Computed values

[HSE06] wurtzite aluminum nitride, pair made of Hf incorporated on the Al sublattice and S incorporated on the N sublattice (HfAl–SN), charge +1, spin 1/2, about Cs symmetry, nucleus: Al with 3 N at 1.85 to 1.86 Å and 1 S at 2.21 Å, 3.75 Å from the atom with the most spin, mean of 2 alike: aluminum-27 nuclear quadrupole coupling eQV_zz/h = 12.4 MHz, asymmetry parameter η = 0.17, spin density integrated over the atom's Voronoi cell = 0.008 electrons, s-orbital spin population in the atom's PAW sphere = 0.001 electrons, integrated p spin density inside the atomic PAW sphere = 0.002 electrons